1. AuAsTe [Pca2_1]: rVV10 energy of formation -0.01 eV/atom
2. Ni3HfGe2 [P6_3/mmc]: SevenNet-0 (machine-learned potential) energy of formation -0.55 eV/atom